DFT (r2SCAN) gives MnFe6Ge (No. 225) an average vacancy-set energy of 1.60 eV.
r²SCAN+rVV10 predicts that Rb3Cu8Se6 (No. 12) has a bulk modulus K of 44 GPa.